Compound, System, Method, Remark, Quadrupole coupling C_Q of ⁷¹Ga [MHz]
amorphous In-Ga oxide (In:Ga = 1:5), "Ga atom (bonded to 4 O; 1.91 Å from the defect) at an O vacancy (charge +2; the missing O was bonded to 3 Ga; nearest metals Ga at 1.9 Å, Ga at 1.9 Å, Ga at 2.0 Å, Ga at 3.5 Å and Ga at 3.6 Å)", HSE06 on r²SCAN geometries, such values missed their lab check; a learned potential made the glass, -18.3
am-Ga₂O₃, "Ga atom (bonded to 4 O at 1.83 to 1.87 Å) (the lower in coupling of 2 such), melt-quench model no. 6, without defects", HSE06 on r²SCAN geometries, such values missed their lab check; a learned potential made the glass, -13.8
Ga-Zn-O in the amorphous phase (Ga:Zn at. ratio 5:1), "Ga atom (bonded to 5 O; 3.65 Å from the defect) at an O vacancy holding one H (charge +1; as H on metal; the missing O was bonded to 3 Ga; nearest metals Ga at 1.9 Å, Ga at 2.0 Å, Ga at 2.1 Å, Ga at 3.0 Å and Ga at 3.5 Å)", HSE06 on r²SCAN geometries, such values missed their lab check; a learned potential made the glass, 10.2